DFT results

Task: estimate the GGA-PBEsol result for Co3Ag3Cu (Cm, #8).
Answer: theoretical bandgap 0.00 eV

Q: What does r²SCAN give for PtMnO2 (R-3m, #166) (in the PtCoO2 lattice)?
A: The average nearest-neighbor distance is 1.932 Å and the ⟨d⟩ from the Mn site to its 6 NNs is 1.925 Å.

Q: What does HSE give for Hf5Os4Co (P4/mmm, #123) (biaxially strained by -3% in the (001) plane) (remark: doubtful)?
A: The spin polarisation near the Fermi level is 31.51 %.

Q: What does GGA-PBEsol give for 15R-zinc monosulfide?
A: The electron effective mass is 0.17 m_0.
Experiment gives ZnS (phase not stated) an electron mass of 0.28 m_e (300 K).

Task: estimate the r2SCAN+rVV10 result for VIrRhCo (Pmmm, #47).
Answer: ΔH_f -0.32 eV per atom

Q: What does GGA-PBEsol give for Ni12In3Sn (P4/mmm, #123)?
A: The volume is 12.5 Å3/atom.

Q: What does MACE-MPA-0 (machine-learned potential) give for ScGe3 (Cmcm, #63) (remark: without LO-TO splitting)?
A: The highest phonon wavenumber at q = 0 (without LO–TO splitting) is 227 cm-1.

Q: What does HSEsol give for MnAgIn2Te4 (I-42m, #121) (biaxially strained by -1.5% in the (001) plane)?
A: The theoretical bandgap is 0.00 eV.